With optB88-vdW//rev-vdW-DF2, we obtain for the loss of one H atom from adsorbed CH2CHC(O)CHCHCCH to the Mo(110) surface, leaving CHCHC(O)CHCHCCH* and H* (remark: not checked against measurements) a reaction energy with each species adsorbed separately of -0.57 eV.

Calculations on the loss of one H atom from adsorbed CH2C(CH2)CH2O to the Ru(0001) surface, leaving CH2C(CH2)CHO* and H* with rev-vdW-DF2 (remark: not checked against measurements) yield a reaction energy with each species adsorbed separately of -0.38 eV.